freestanding HfO₂ membrane with (100) faces and 6 cation layers, derived from the polar oIII polymorph (Pca2_1), polar axis along c, 1×2 supercell, clean surfaces, 2 Sm substituting for Hf in the outermost cation layer, 1 O vacancy, both per 51 Å² supercell by r²SCAN on r²SCAN+rVV10 geometries (remark: the same calculation in r2SCAN+rVV10 missed its lab check; the doped film is only metastable; the doped film is only metastable with the dopants in the middle; includes a rearrangement of a face with the dopants in the middle) => ΔE_seg from the slab center, negative if favorable -0.830 eV per Sm
freestanding Hf₀.₅Zr₀.₅O₂ membrane with (100) faces and 6 cation layers, derived from the polar oIII polymorph (Pca2_1), P along c, Hf and Zr in alternate planes, 1×2 periodicity, bare slab, doping 2 Sm_Hf and 1 V_O per 51 Å², dopant sites in the second cation plane from the face with the lower vacuum level before doping by LDA on r²SCAN+rVV10 geometries (remark: the same calculation in r2SCAN+rVV10 missed its lab check; the doped film is only metastable with the dopants in the middle; includes a rearrangement of a face with the dopants in the middle) => ΔE_seg from the slab center, negative if favorable -0.103 eV per Sm